DFT results

Q: What does PBE give for alpha-Ti [P63/mmc] (+0.5% biaxial strain in the (0001) plane) (remark: without LO-TO splitting)?
A: The maximum zone-center phonon frequency (no LO-TO splitting) is 182 cm^-1.